Calculated properties

Compound & Symmetry & System & Theory & Remark & Result \\
\hline
Al$_{0.25}$Ga$_{0.75}$N/GaN(0001) with the Al$_{0.25}$Ga$_{0.75}$N coherently strained to the substrate & - & N vacancy (charge 0; spin moment 1 μB; 6.1 Å into the Al0.25Ga0.75N from the interface at the Ga face (0001) of GaN; nearest its centre are Ga at 1.9 Å, Ga at 1.9 Å and Ga at 1.9 Å) in a stack & PBEsol on HSE06 geometries & atoms' shifts narrowly missed their lab check; one small model of the interface; the alloy is an ordered stand-in & initial-state N 1s binding-energy shift caused by the defect (mean over 2 atoms 3.1 Å from the defect's centre, the highest in value of 3 sorts there) 0.15 eV; initial-state Ga 2p binding-energy shift caused by the defect (one atom 3.2 Å from the defect's centre) 0.02 eV; initial-state N 1s binding-energy shift caused by the defect (mean over 2 atoms 3.2 Å from the defect's centre) -0.01 eV; initial-state N 1s binding-energy shift caused by the defect (one atom 3.3 Å from the defect's centre, the lower in value of 2 sorts there) -0.13 eV; initial-state N 1s binding-energy shift caused by the defect (mean over 2 atoms 3.3 Å from the defect's centre, the higher in value of 2 sorts there) -0.01 eV \\
gaseous V(tBu)Cl3 & - & name: (tert-butyl)trichlorovanadium & ωB97X-D3(BJ) & - & largest Cl-V-Cl angle 114 degrees \\
a-InGaZnO (In:Ga:Zn = 3:2:1) & - & Ga atom (bonded to 4 O; 3.42 Å from the defect) at an O vacancy holding one H (charge +1; as H on metal; the missing O was bonded to 1 In, 2 Ga and 1 Zn; nearest metals Ga at 1.8 Å, In at 2.0 Å, Ga at 2.6 Å, Zn at 3.1 Å and Ga at 3.2 Å) & HSE06 on r2SCAN geometries & such values missed their lab check; a learned potential made the glass; the sign means little, as η is near 1 & quadrupole coupling C_Q of ⁷¹Ga -11.0 MHz \\
bare α-Al2O3(0001) & - & reaction SiCl3* → SiCl2* + Cl* (further dissociation; following Si2Cl6 → SiCl3* + SiCl3*; the grafted Si is bonded to one O of the surface; SiCl3 = trichlorosilyl), 1.37 nm² cell & RPBE//r2SCAN+rVV10 & not checked against measurements; the initial surface has a lower form & reaction energy -1.17 eV \\
Ti2CN & I41/amd & Sb migration by the vacancy mechanism, an ordered alloy, on Ti's site, paired with a vacancy of Ti & optB86b-vdW on r2SCAN geometries & not checked against measurements; activation energies built on it missed their lab check & migration barrier (in all three dimensions) 4.41 eV; top of the highest hop in which the guest moves (above the lowest guest-vacancy pair) 2.61 eV \\
H$_2$O$_2$ adsorbed on H-terminated Si(110), with one H on each top Si atom & - & coverage 0.80 per nm², intact & r2SCAN+rVV10 & not checked against measurements; at best metastable, as a reacted form is lower in r2SCAN+rVV10 & adsorption energy (negative if bound) -0.23 eV \\
amorphous TiO2 & - & reaction Ti-O + CH3OH → Ti-OCH3 + H-O of one molecule with one Ti-O bond, at one 1.96 Å bond picked as typical, with the attacked Ti bonded to 6 O, and the leaving O to 3 Ti at angles of 99° and 102° to the bond & PBE0-D3(BJ) on r2SCAN+rVV10 geometries & a learned potential made the glass; the attacked bond doesn't fully break & calculated gap of the cell at Γ (at the transition state) 4.46 eV; calculated gap of the cell at Γ (in the product) 4.75 eV \\
bare (100)-oriented germanium surface with asymmetric dimers in a primitive (2×2) pattern & - & C atom (bonded to H, 2 C and Zr; one of 5 alike) of intact adsorbed ZrCp(NMe2)3, coverage 0.78 per nm² & PBEsol ΔSCF on r2SCAN+rVV10 geometries & its lab check passed, but had no case like this; less sure, as electrons probably drifted into a level that the hole pulls down & core-level C 1s binding energy (from the vacuum level of the adsorbate-free surface, calibrated to one measured line) 290.80 eV \\
Ir(111) slab with a p(2×2) array of O adatoms in threefold fcc positions (¼ monolayer) & - & surface Ir atom (bonded to H and 9 Ir; 1.2 Å below the adsorbate-free surface's top heavy atom; one of 3 alike) beside intact adsorbed Al(NMe2)3, coverage 0.98 per nm² & r2SCAN ΔSCF on r2SCAN+rVV10 geometries & its lab check passed, but had no case like this & core-level Ir 4f7/2 binding energy (from the Fermi level, calibrated to one measured line) 60.34 eV; core-level Ir 4f7/2 binding-energy shift (relative to the substrate's own line) -0.47 eV; initial-state part of the Ir 4f7/2 shift (relative to the substrate's own line) -0.53 eV; final-state (screening) part of the Ir 4f7/2 shift (relative to the substrate's own line) 0.06 eV \\
V_Ge near the SiO$_2$/Si$_{0.25}$Ge$_{0.75}$(001) interface (Si$_{0.25}$Ge$_{0.75}$ strain-relaxed) & - & 2.1 Å into the Si0.25Ge0.75 from interface 2, at a site bonded to 2 Ge + 2 Si & DFT-HSE06 & one site in one model; the carrier is trapped on other atoms nearby; not converged with the cell's size; this method missed its lab check & transition level above valence band of Si0.25Ge0.75 (0/-1) 0.15 eV; transition level below conduction band of Si0.25Ge0.75 (0/-1) 0.68 eV; transition level above valence band of amorphous SiO2 (0/-1) 4.53 eV; transition level below conduction band of amorphous SiO2 (0/-1) 2.95 eV; transition level above valence band of Si0.25Ge0.75 (-1/-2) 0.54 eV; transition level below conduction band of Si0.25Ge0.75 (-1/-2) 0.29 eV \\
reactant complex of the gas-phase abstraction Si(CH3)3(N(CH3)2) + O → Si(CH2)(CH3)2(N(CH3)2) + OH & - & triplet & ωB97M-V//ωB97X-D3(BJ) & not checked against measurements & enthalpy at 298 K relative to the separated reactants -33.4 kJ/mol \\
monoclinic HfO$_2$($\bar{1}$11) hydroxylated to 2.3 terminal OH/nm² and 2.3 bridging OH/nm² & - & reaction O-H* + SiI4 → O-SiI3* + HI (first ligand exchange), 1.31 nm² cell & rev-vdW-DF2//r2SCAN+rVV10 & not checked against measurements; the reference surface relaxed to a lower form; the surface rearranged as it relaxed & reaction energy (from the separated reactants to the separated products) -1.06 eV; reaction energy (from the separated reactants to the adsorbed products, before desorption) -1.52 eV; desorption energy of the gaseous product 0.47 eV \\
subsurface interstitial O under the Ni/Si-terminated NiSi(010) surface & - & axes b < a < c, 1.7 O atoms/nm², most stable site 2.15 to 4.3 Å deep & rev-vdW-DF2 & metastable, as a structure with a displaced host atom lies lower & largest displacement of a host atom 0.60 Å; strain energy of the host lattice 1.60 eV \\
amorphous In-Ga oxide (In:Ga = 1:5) & - & In atom (bonded to 5 O; 3.70 Å from the defect) at an O vacancy holding one H (charge +1; as H on metal; the missing O was bonded to 1 In and 2 Ga; nearest metals Ga at 1.7 Å, In at 2.1 Å, Ga at 2.3 Å, Ga at 3.2 Å and Ga at 3.4 Å) & HSE06 on r2SCAN geometries & such values missed their lab check, which had only other elements; a learned potential made the glass & quadrupole coupling C_Q of ¹¹⁵In 337 MHz \\
the reaction SiCl3CH3* → SiCl2CH3* + Cl* on Mo/Si-terminated tetragonal MoSi2(110) & - & - & RPBE//rev-vdW-DF2 & the saddle has no imaginary mode on a rigid slab & activation barrier from the adsorbed reactant 0.48 eV; energy of the transition state relative to the gas-phase reactant 0.25 eV \\
a bilayer of H-WSTe (S-W-Te from the bottom) on H-WSTe (Te-W-S from the bottom) midway between AbA BcB and AbA CaC stacking & - & sites lettered from the bottom, anions in capitals & DFT (LDA) & not checked against measurements & energy relative to AbA BcB stacking 20.85 meV per unit cell; interlayer spacing between the facing atomic planes 2.960 Å \\